Simulation summary

the gas-phase reaction SiH3Me + NH3 → SiH2Me(NH2) + H2 | ωB97M-V//PBE0-D3(BJ) (remark: not checked against measurements; the barrier from the reactants' complex may be much higher) | enthalpy of activation at 298 K (one step, relative to separated reactants): 168.2 kJ/mol | one-step Gibbs free energy barrier at 298 K and 1 bar relative to the separated reactants: 207 kJ/mol | one-step Gibbs free energy barrier at 500 K and 1 bar relative to the separated reactants: 235 kJ/mol | one-step Gibbs free energy barrier at 700 K and 1 bar relative to the separated reactants: 262 kJ/mol